Computed values

compound	system	theory	remark	result
an O vacancy in amorphous InGaZnO4 of low density (5.24 g/cm³)	-	HSE06 (relaxed in HSE06)	a learned potential made the glass; probably too shallow; leaves out levels buried in the valence band	standard deviation over sites of the filled Kohn-Sham defect level (charge 0) 0.23 eV
SiI4 on the Si(100)-(2×1):H surface, one H on every dimer atom	not dissociated, surface concentration 0.85E14 cm-2	rev-vdW-DF2//r2SCAN+rVV10	not checked against measurements	adsorption energy (negative if bound) -0.46 eV